First-principles data

formula & symmetry & case & method & remark & result \\
\hline
bare MgO(100) & - & surface Mg atom (bonded to 5 O, and to Cl of the adsorbate; 0.1 Å above the adsorbate-free surface's top heavy atom; one of 3 alike) beside intact adsorbed Si2Cl6, coverage 0.71 per nm² & r2SCAN on r2SCAN+rVV10 geometries & a bond of the surface opens & Bader charge of Mg (ground state) 1.68 e; Bader charge of Mg (with the core hole, counting its charge) 2.27 e; range of the initial-state Mg 2p3/2 shifts over the like atoms (highest less lowest) 0.19 eV \\
α-quartz SiO$_{2}$ & No. 154 & complex of Mg substituting for Si and a vacant O site, charge 0, atom: Mg with 3 O at 1.82 to 1.84 Å, part of the defect & r2SCAN & - & Bader charge of Mg (ground state) 1.67 e \\